Computed values

Q: What does HSE06 on r²SCAN geometries give for Zn2SnO4 (P4122) with Hf on 12.5% of the Sn sites (1.5×10²¹ cm⁻³) (periodic array of neutral dopants, at the undoped r2SCAN lattice, no spin-orbit coupling) (remark: not checked against measurements)?
A: The host-core-aligned shift of the valence band maximum (VBM) with doping is -0.005 eV, the valence-band-edge spectral weight after doping is 99 %, the projection of the VBM state onto Hf is 0.1 %, the ΔE_CBM (doped minus undoped, host cores aligned) is 0.153 eV, the spectral weight retained by the conduction band edge is 96 % and the projection of the CBM state onto Hf is 0.9 %.

Task: estimate the TASK on r²SCAN geometries result for Br-doped ZnTe (F-43m, 5.6×10²⁰ cm⁻³, 3.12% of Te sites substituted) (periodic array of neutral dopants, at the undoped r2SCAN+rVV10 lattice, no spin-orbit coupling) (remark: not checked against measurements).
Answer: host-core-aligned shift of the valence band maximum (VBM) with doping -0.077 eV, valence-band-edge spectral weight after doping 97 %, projection of the VBM state onto Br 0.6 %, ΔE_CBM (doped minus undoped, host cores aligned) -0.247 eV, spectral weight retained by the conduction band edge 67 % and projection of the CBM state onto Br 3.5 %

Task: estimate the LAK on r²SCAN geometries result for Ge-doped BAs (F-43m, 5.7×10²⁰ cm⁻³, 1.56% of As sites substituted) (periodic array of neutral dopants, at the undoped r2SCAN lattice, no spin-orbit coupling) (remark: not checked against measurements).
Answer: host-core-aligned shift of the valence band maximum (VBM) with doping 0.095 eV, valence-band-edge spectral weight after doping 96 %, projection of the VBM state onto Ge 3.0 %, ΔE_CBM (doped minus undoped, host cores aligned) 0.039 eV, spectral weight retained by the conduction band edge 99 % and projection of the CBM state onto Ge 0.4 %

Task: estimate the TASK on r²SCAN geometries result for Ce-doped Zn2SnO4 (P4122) with 6.25% of the Sn sites substituted (7.7×10²⁰ cm⁻³) (periodic array of neutral dopants, at the undoped r2SCAN lattice, no spin-orbit coupling) (remark: not checked against measurements).
Answer: host-core-aligned shift of the valence band maximum (VBM) with doping 0.002 eV, valence-band-edge spectral weight after doping 98 %, projection of the VBM state onto Ce 0.6 %, ΔE_CBM (doped minus undoped, host cores aligned) 0.098 eV, spectral weight retained by the conduction band edge 90 % and projection of the CBM state onto Ce 3.9 %

Task: estimate the LAK on r²SCAN geometries result for rutile GeO2 (P42/mnm) with Ce on 6.25% of the Ge sites (2.2×10²¹ cm⁻³) (periodic array of neutral dopants, at the undoped r2SCAN lattice, site symmetry mmm, no spin-orbit coupling) (remark: not checked against measurements; another form is close in energy, and other methods may prefer it).
Answer: host-core-aligned shift of the valence band maximum (VBM) with doping 0.015 eV, valence-band-edge spectral weight after doping 94 %, projection of the VBM state onto Ce 0.1 %, ΔE_CBM (doped minus undoped, host cores aligned) 0.382 eV, spectral weight retained by the conduction band edge 83 % and projection of the CBM state onto Ce 0.3 %

Q: What does LAK on r²SCAN geometries give for W-doped Zn2SnO4 (P4122) with 6.25% of the Sn sites substituted (7.7×10²⁰ cm⁻³) (periodic array of neutral dopants, at the undoped r2SCAN lattice, no spin-orbit coupling) (remark: not checked against measurements; dopant states pin the Fermi level, so the carrier count is an estimate)?
A: The host-core-aligned shift of the valence band maximum (VBM) with doping is -0.032 eV, the valence-band-edge spectral weight after doping is 96 %, the projection of the VBM state onto W is 0.0 %, the valence band edge spin splitting (minority minus majority) is 0.003 eV, the ΔE_CBM (doped minus undoped, host cores aligned) is 0.035 eV and the spectral weight retained by the conduction band edge is 98 %.

Q: What does LAK on r²SCAN geometries give for Na-doped CdTe (F-43m, 9.0×10²⁰ cm⁻³, 6.25% of Cd sites substituted) (periodic array of neutral dopants, at the undoped r2SCAN+rVV10 lattice, no spin-orbit coupling) (remark: not checked against measurements)?
A: The host-core-aligned shift of the valence band maximum (VBM) with doping is 0.067 eV, the valence-band-edge spectral weight after doping is 97 %, the projection of the VBM state onto Na is 0.1 %, the ΔE_CBM (doped minus undoped, host cores aligned) is 0.184 eV, the spectral weight retained by the conduction band edge is 94 % and the projection of the CBM state onto Na is 0.4 %.

Q: What does DFT (r2SCAN) give for Si-doped AlP (F-43m, 3.8×10²⁰ cm⁻³, 1.56% of Al sites substituted) (periodic array of neutral dopants, at the undoped r2SCAN lattice, no spin-orbit coupling) (remark: not checked against measurements)?
A: The host-core-aligned shift of the valence band maximum (VBM) with doping is -0.012 eV, the valence-band-edge spectral weight after doping is 98 %, the projection of the VBM state onto Si is 0.1 %, the ΔE_CBM (doped minus undoped, host cores aligned) is -0.037 eV, the spectral weight retained by the conduction band edge is 98 % and the projection of the CBM state onto Si is 2.4 %.

Task: estimate the HSE06 on r²SCAN geometries result for 4H-SiC (P63mc) at a substitutional V doping level of 7.6×10²⁰/cm³ (1.56% of Si lattice sites) (periodic array of neutral dopants, site beside 4 C (quasi-cubic), at the undoped r2SCAN lattice, site symmetry m, no spin-orbit coupling) (remark: not checked against measurements; another form is close in energy, and other methods may prefer it).
Answer: host-core-aligned shift of the valence band maximum (VBM) with doping -0.052 eV, valence-band-edge spectral weight after doping 95 %, projection of the VBM state onto V 0.9 %, valence band edge spin splitting (minority minus majority) 0.004 eV, ΔE_CBM (doped minus undoped, host cores aligned) -0.049 eV and spectral weight retained by the conduction band edge 64 %

Task: estimate the TASK on r²SCAN geometries result for anatase TiO2 (I41/amd) with Ce on 6.25% of the Ti sites (1.8×10²¹ cm⁻³) (periodic array of neutral dopants, at the undoped r2SCAN lattice, no spin-orbit coupling) (remark: not checked against measurements).
Answer: host-core-aligned shift of the valence band maximum (VBM) with doping -0.018 eV, valence-band-edge spectral weight after doping 91 %, projection of the VBM state onto Ce 3.1 %, ΔE_CBM (doped minus undoped, host cores aligned) 0.044 eV, spectral weight retained by the conduction band edge 84 % and projection of the CBM state onto Ce 0.2 %

Q: What does LAK on r²SCAN geometries give for Zr-doped Zn2SnO4 (P4122) with 6.25% of the Sn sites substituted (7.7×10²⁰ cm⁻³) (periodic array of neutral dopants, at the undoped r2SCAN lattice, no spin-orbit coupling) (remark: not checked against measurements)?
A: The host-core-aligned shift of the valence band maximum (VBM) with doping is -0.005 eV, the valence-band-edge spectral weight after doping is 99 %, the projection of the VBM state onto Zr is 0.1 %, the ΔE_CBM (doped minus undoped, host cores aligned) is 0.082 eV, the spectral weight retained by the conduction band edge is 97 % and the projection of the CBM state onto Zr is 0.3 %.

Task: estimate the DFT (r2SCAN) result for Pb-doped InSb (F-43m, 4.5×10²⁰ cm⁻³, 3.12% of In sites substituted) (periodic array of neutral dopants, at the undoped r2SCAN+rVV10 lattice, no spin-orbit coupling) (remark: not checked against measurements; its carriers are neither clearly free nor bound).
Answer: host-core-aligned shift of the valence band maximum (VBM) with doping -0.015 eV, valence-band-edge spectral weight after doping 100 % and projection of the VBM state onto Pb 0.6 %

Q: What does DFT (r2SCAN) give for cubic ZnS (F-43m) containing 1.6×10²¹ cm⁻³ substitutional Br on S sites (6.25% site fraction) (periodic array of neutral dopants, at the undoped r2SCAN lattice, no spin-orbit coupling) (remark: not checked against measurements)?
A: The host-core-aligned shift of the valence band maximum (VBM) with doping is -0.090 eV, the valence-band-edge spectral weight after doping is 95 %, the projection of the VBM state onto Br is 2.1 %, the ΔE_CBM (doped minus undoped, host cores aligned) is -0.099 eV, the spectral weight retained by the conduction band edge is 97 % and the projection of the CBM state onto Br is 1.7 %.

Task: estimate the TASK on r²SCAN geometries result for In_Cd-doped wurtzite CdS (P63mc, 2.78% of Cd sites, 5.5×10²⁰ cm⁻³) (periodic array of neutral dopants, at the undoped r2SCAN+rVV10 lattice, no spin-orbit coupling) (remark: not checked against measurements).
Answer: host-core-aligned shift of the valence band maximum (VBM) with doping -0.028 eV, valence-band-edge spectral weight after doping 97 %, projection of the VBM state onto In 0.1 %, ΔE_CBM (doped minus undoped, host cores aligned) -0.150 eV, spectral weight retained by the conduction band edge 93 % and projection of the CBM state onto In 7.5 %

Task: estimate the LAK on r²SCAN geometries result for InN in the P63mc structure containing 8.9×10²⁰ sulfur impurities per cubic centimeter on 2.78% of the nitrogen lattice positions (periodic array of neutral dopants, at the undoped r2SCAN lattice, no spin-orbit coupling) (remark: not checked against measurements).
Answer: host-core-aligned shift of the valence band maximum (VBM) with doping -0.042 eV, valence-band-edge spectral weight after doping 97 %, projection of the VBM state onto S 0.6 %, ΔE_CBM (doped minus undoped, host cores aligned) -0.006 eV, spectral weight retained by the conduction band edge 99 % and projection of the CBM state onto S 0.8 %